Calculated properties

CH3CC/Ru(0001) by rev-vdW-DF2 (remark: this method missed its lab check) → formation energy with CH4(g) and H2(g) as reference states 2.23 eV
COH/Rh(211) by r2SCAN+rVV10//rev-vdW-DF2 (remark: the same calculation in rev-vdW-DF2 missed its lab check; the slab's lower magnetic state isn't used) → reaction energy to form it from the gases CH4, H2O and H2 0.97 eV
CH2CH adsorbed on N/Ti-terminated TiN(100) by optB88-vdW//rev-vdW-DF2 (remark: the same calculation in rev-vdW-DF2 missed its lab check) → formation energy with CH4(g) and H2(g) as reference states 2.54 eV
H(ads) on NiSi(111), Ni/Si-terminated by rev-vdW-DF2 (remark: this method missed its lab check) → formation energy E_f with respect to gaseous H2 -0.61 eV
further O atom added to Mo(110) with an existing O coverage of 6.2 atoms nm⁻², slab cell with a surface area of 1.12 nm² by rev-vdW-DF2 (remark: this method missed its lab check on clean surfaces) → formation energy with H2O(g) and H2(g) as reference states -1.51 eV, change in E_ads with respect to the pristine surface (positive = less strongly bound) 0.31 eV
O interstitial defect in amorphous InGaZnO4, at a site where it rests at charge 0 as a peroxide ion, with O bonded to Zn at 1.97 Å, Zn at 2.02 Å, In at 2.52 Å, and O bonded to Ga at 1.92 Å, In at 2.23 Å, Fermi level at the conduction band minimum, against ½O2 by HISS (remark: a learned potential made the glass; not checked against measurements, and a related check on crystals missed; a single hole may be bound too weakly; one site in one model; a lower form of another sort isn't counted) → defect formation energy E^f[X^q] for q = -1 0.13 eV
SiH2Cl adsorbed on Sc/Si-terminated ScSi(010) (axes c < a < b) by optB88-vdW//rev-vdW-DF2 (remark: the same calculation in rev-vdW-DF2 missed its lab check; some starts fell apart, so it may be short-lived) → reaction energy to form it from the gases SiH4, HCl and H2 -2.25 eV
O vacancy near the interface of SiO2 on the polar faces of 4H-SiC, 1.7 Å into the amorphous SiO2 from interface 2, the C face, (000-1), of 4H-SiC against SiO2, at a site bonded to 2 Si, Fermi level at the VBM of 4H-SiC, against O2 molecules by r2SCAN meta-GGA (remark: one site in one model; not checked against measurements) → E^f (q = +2) 5.30 eV, E^f (q = +1) 5.65 eV, E^f (q = 0) 6.01 eV, E^f (q = -1) 7.97 eV, E^f (q = -2) 10.99 eV
interstitial Cl in amorphous In-Ga oxide (In:Ga = 1:5), at a site where it rests at charge -1 as a chloride ion, with Cl bonded to Ga at 2.27 Å, Ga at 2.60 Å, Fermi level at the conduction band minimum, against ½Cl2 by HSE06 hybrid DFT (remark: a learned potential made the glass; not checked against measurements; one site in one model) → defect formation energy E^f[X^q] for q = -1 -0.16 eV
interstitial H near the interface of amorphous HfO2 on amorphous In3GaZn2O8, 3.6 Å into the amorphous In3GaZn2O8 from interface 2, bonded to 1 O at charge +1, bonded to 1 In at charge -1, Fermi level at the VBM of amorphous In3GaZn2O8, against H2 molecules by r2SCAN meta-GGA (remark: one site in one model; not checked against measurements) → E^f (q = +1) -1.85 eV, E^f (q = -1) 3.01 eV
SiCl2CH3 adsorbate on TaSi2(10-12), Si-terminated by r2SCAN+rVV10//rev-vdW-DF2 (remark: the same calculation in rev-vdW-DF2 missed its lab check) → formation energy referenced to gas-phase CH4, SiH4, HCl and H2 -2.30 eV
C(CH3)CH2CH2CHCH ring adsorbed on Ir(111) by RPBE//rev-vdW-DF2 (remark: the same calculation in rev-vdW-DF2 missed its lab check) → formation energy with CH4(g) and H2(g) as reference states 6.33 eV